DFT results

InGaZnO4 (amorphous, quench rate = 270 K/ps), O atom (bonded to 1 In, 1 Ga and 1 Zn at 1.84 to 2.07 Å), quenched structure 2, no defects by LAK on r2SCAN geometries (remark: such values missed their lab check; a learned potential made the glass) → quadrupole coupling C_Q of ¹⁷O 3.08 MHz